DFT results

We ran HSE06 on tetragonal BeCd3S4 (I-42m, No. 121) and found that its volume per atom is 22 Å3/atom.
When tetragonal NiIrCu6 (P4/mmm, No. 123) (under biaxial strain of +2% in the (001) plane, other dimensions fixed) is calculated with LDA, the calculated Eg is 0.0 eV.